Calculated properties

Task: estimate the RPBE//r²SCAN+rVV10 result for the removal of one surface atom as Cu(g) on N-covered Cu(110) at a coverage of 1.4 N atoms/nm², starting from the clean surface (cell area 0.72 nm²) (remark: not checked against measurements; an upper bound).
Answer: removal energy (at the easiest site found, with any ligands taken from the surface) 3.37 eV

Task: estimate the HSE06//r²SCAN+rVV10 result for the removal of one surface atom as SiF2(g) on H-terminated Si(110) (one H per top Si atom) with 1.6 HF per nm² adsorbed (cell area 1.25 nm²) (remark: not checked against measurements; a rebuilt layer, which a real surface needn't reach; an upper bound).
Answer: removal energy (at the easiest site found, with any ligands taken from the surface) 1.33 eV

Q: What does rev-vdW-DF2//r²SCAN+rVV10 give for the removal of one surface atom as Ru(g) on Br-covered Ru(0001) at a coverage of 1.3 Br atoms/nm², starting from the clean surface (cell area 0.76 nm²) (remark: not checked against measurements; an upper bound)?
A: The removal energy (at the easiest site found, with any ligands taken from the surface) is 8.74 eV.

Q: What does HSE06//r²SCAN+rVV10 give for the removal of one surface atom as SiF4(g) on initially bare Si0.5Ge0.5(100), with buckled dimers (p(2×2)), after adsorbing 8.2 F per nm² (cell area 1.23 nm²) (remark: not checked against measurements; a rebuilt layer, which a real surface needn't reach; an upper bound; one random arrangement of the alloy)?
A: The removal energy (at the easiest site found, with any ligands taken from the surface) is 1.45 eV.

Task: estimate the rev-vdW-DF2//r²SCAN+rVV10 result for the removal of one surface atom as TiCl4(g) on initially bare TiN(111), ending in Ti, after replacing 3.2 N per nm² by 3 Cl each (cell area 0.93 nm²) (remark: not checked against measurements; an upper bound; r2SCAN+rVV10's magnetism here may be an artefact).
Answer: removal energy (at the easiest site found, with any ligands taken from the surface) 7.67 eV

Q: What does rev-vdW-DF2//r²SCAN+rVV10 give for the removal of one surface atom as MoO2F2(g) on Mo(110), with half a layer of O in threefold hollows (2×1), after adsorbing 7.2 F per nm² (1.12 nm² cell) (remark: not checked against measurements; a rebuilt layer, which a real surface needn't reach; an upper bound)?
A: The removal energy (at the easiest site found, with any ligands taken from the surface) is 5.09 eV.

Task: estimate the rev-vdW-DF2//r²SCAN+rVV10 result for the removal of one surface atom as HfF4(g) on restructured a-HfO₂ with F after adsorption of 1.7 HF molecules per nm² (cell area 1.20 nm²) (remark: not checked against measurements; a rebuilt layer, which a real surface needn't reach; an upper bound; one patch of a glass that a learned potential made).
Answer: removal energy (at the easiest site found, with any ligands taken from the surface) 3.36 eV

Task: estimate the rev-vdW-DF2//r²SCAN+rVV10 result for the removal of one surface atom as SiF4(g) on HF/SiO₂(0001) (α-quartz, 4.9 molecules nm⁻² adsorbed on the clean siloxane-bridged surface) (cell area 1.44 nm²) (remark: not checked against measurements; a rebuilt layer, which a real surface needn't reach; an upper bound).
Answer: removal energy (at the easiest site found, with any ligands taken from the surface) 6.77 eV